Simulation summary

Ga4 N3 P1 (space group Pm-3m) | RPA@r2SCAN (remark: doubtful: the cell and its end members may not have kept one structure) | energy relative to the composition-weighted average of GaN and GaP in their Fm-3m forms 413.1 meV per atom